Within r2SCAN+rVV10, a loss peak (mostly the bend of OH bonded to Si) in the infrared difference spectrum (after less before, reacting groups only, field normal to the surface, 20 cm-1 line width) of the step O-H* + (O)2Hf(NEtMe)2* → (O)3Hf(NEtMe)* + HNEtMe (earlier: Hf(NEtMe)4 binds at O-H and loses NEtMe as HNEtMe, then the grafted group loses NEtMe as HNEtMe to another O-H) on amorphous SiO₂ surface model (OH coverage = 4.1 nm⁻²) (1.5 nm² cell) (remark: such values missed their lab check in r2SCAN+rVV10; one small patch, and a learned potential made the glass; the product may have lower forms) is found to have a harm. freq. of 1132 cm⁻¹.